PBE0-D3(BJ)//ωB97X-D3(BJ) predicts that the gas-phase ion-pair formation e⁻ + InMe(nPr) → InMe⁻ + nPr⁺ (rearranged) + e⁻ (remark: not checked against measurements) has a thermochemical reaction threshold ΔE(0 K) of 7.90 eV.
B2GP-PLYP-D3(BJ)//ωB97X-D3(BJ) predicts that the gas-phase DEA process e⁻ + B(SH) → B + SH⁻ (remark: not checked against measurements) has a thermochemical reaction threshold ΔE(0 K) of 1.82 eV.
CCSD(T)//ωB97X-D3(BJ) predicts that the gas-phase dissociative ionization e⁻ + GaMe(nPr) → GaMe + nPr⁺ (rearranged) + 2 e⁻ (remark: not checked against measurements) has a thermochemical reaction threshold ΔE(0 K) of 8.50 eV.
r²SCAN-D4//ωB97X-D3(BJ) gives dissociative electron capture by gaseous FeOBr to give FeO + Br⁻ (remark: not checked against measurements; the double hybrid and the other functionals disagree) a thermochemical reaction threshold ΔE(0 K) of 0.15 eV.
CCSD(T)//ωB97X-D3(BJ) gives the gas-phase dissociative electron attachment e⁻ + BH(NEt2) → BH⁻ + NEt2 (remark: not checked against measurements) a thermochemical reaction threshold ΔE(0 K) of 4.40 eV.
PBE0-D3(BJ)//ωB97X-D3(BJ) gives dissociative electron attachment to gas-phase SeO2F2 yielding SeO2F⁻ + F (remark: not checked against measurements) a thermochemical reaction threshold ΔE(0 K) of -0.99 eV.
r²SCAN-D4//ωB97X-D3(BJ) gives the gas-phase ion-pair formation e⁻ + Al(C5Me5)Me → AlMe⁺ + C5Me5⁻ + e⁻ (remark: not checked against measurements) a thermochemical reaction threshold ΔE(0 K) of 8.43 eV.
r²SCAN-D4//ωB97X-D3(BJ) gives the gas-phase dissociative ionization e⁻ + SnH2(NH3) → SnH(NH3)⁺ + H + 2 e⁻ (remark: not checked against measurements) a thermochemical reaction threshold ΔE(0 K) of 8.92 eV.
B2GP-PLYP-D3(BJ)//ωB97X-D3(BJ) gives the gas-phase dissociative ionization e⁻ + C6H5Br → Ph + Br⁺ + 2 e⁻ (parent molecule: bromobenzene) (remark: this method's mean absolute error is over its lab check's limit) a thermochemical reaction threshold ΔE(0 K) of 15.17 eV.
ωB97M-V//ωB97X-D3(BJ) gives the Ta(CF3)Cl3⁺ (rearranged) + Cl + 2e⁻ channel in the electron ionization of gas-phase Ta(CF3)Cl4 (remark: not checked against measurements) a thermochemical reaction threshold ΔE(0 K) of 10.42 eV.
CCSD(T)//ωB97X-D3(BJ) gives fragmentation of a free CBr molecule into the C⁻ anion and atomic bromine upon electron capture (remark: not checked against measurements) a thermochemical reaction threshold ΔE(0 K) of 2.08 eV.
PBE0-D3(BJ)//ωB97X-D3(BJ) predicts that the gas-phase dissociative ionization e⁻ + SiMe3(Me-amd) → SiMe2(Me-amd) + CH3⁺ + 2 e⁻ (Me-amd: N,N'-dimethylacetamidinato) (remark: not checked against measurements) has a thermochemical reaction threshold ΔE(0 K) of 13.40 eV.
r²SCAN-D4//ωB97X-D3(BJ) gives the gas-phase dissociative electron attachment e⁻ + TeBr3 → TeBr2 + Br⁻ (remark: not checked against measurements) a thermochemical reaction threshold ΔE(0 K) of -1.86 eV.
r²SCAN-D4//ωB97X-D3(BJ) gives the gas-phase dissociative electron attachment e⁻ + MoCl2(NCMe) → MoCl2⁻ + MeCN (NCMe: acetonitrile) (remark: not checked against measurements) a thermochemical reaction threshold ΔE(0 K) of -0.42 eV.
B2GP-PLYP-D3(BJ)//ωB97X-D3(BJ) predicts that the gas-phase dissociative electron attachment e⁻ + GaH3(SMe2) → GaH3⁻ + Me2S (remark: not checked against measurements) has a thermochemical reaction threshold ΔE(0 K) of 0.55 eV.
PBE0-D3(BJ)//ωB97X-D3(BJ) gives dissociative electron capture by gaseous TaFCl3 to give TaCl3 + F⁻ (remark: not checked against measurements; a ground state's spin is unsure) a thermochemical reaction threshold ΔE(0 K) of 2.60 eV.
CCSD(T)//ωB97X-D3(BJ) gives the gas-phase dissociative ionization e⁻ + mmp → CH3OCH2C(O)CH3 + CH3⁺ + 2 e⁻ (parent molecule: 1-methoxy-2-methyl-2-propoxyl radical) (remark: not checked against measurements) a thermochemical reaction threshold ΔE(0 K) of 9.99 eV.
CCSD(T)//ωB97X-D3(BJ) predicts that the gas-phase dissociative electron attachment e⁻ + CHF2Cl → CHFCl + F⁻ (remark: not checked against measurements) has a thermochemical reaction threshold ΔE(0 K) of 1.70 eV.
ωB97M-V//ωB97X-D3(BJ) gives the gas-phase dissociative ionization e⁻ + n-C3F7 → CF3CF2CF⁺ (rearranged) + F + 2 e⁻ (parent molecule: heptafluoropropyl radical) (remark: not checked against measurements) a thermochemical reaction threshold ΔE(0 K) of 13.81 eV.
CCSD(T)//ωB97X-D3(BJ) gives the electron-impact fragmentation of IrI(CO)2 gas into the cation Ir(CO)2⁺ and the atomic anion I⁻ (remark: not checked against measurements; a ground state's spin is unsure) a thermochemical reaction threshold ΔE(0 K) of 8.32 eV.
CCSD(T)//ωB97X-D3(BJ) predicts that the gas-phase ion-pair formation e⁻ + SiFCl3 → SiFCl2⁺ + Cl⁻ + e⁻ (remark: not checked against measurements) has a thermochemical reaction threshold ΔE(0 K) of 9.42 eV.
CCSD(T)//ωB97X-D3(BJ) gives the electron-impact fragmentation of CH2FI gas into the cation CHFI⁺ and the atomic anion H⁻ (remark: not checked against measurements) a thermochemical reaction threshold ΔE(0 K) of 11.54 eV.
ωB97M-V//ωB97X-D3(BJ) gives dissociative electron attachment to gas-phase SiOF yielding SiF⁻ + O (remark: not checked against measurements) a thermochemical reaction threshold ΔE(0 K) of 4.85 eV.
CCSD(T)//ωB97X-D3(BJ) gives dissociative electron capture by gaseous SiF2ClBr to give SiF2Br + Cl⁻ (remark: not checked against measurements) a thermochemical reaction threshold ΔE(0 K) of 1.35 eV.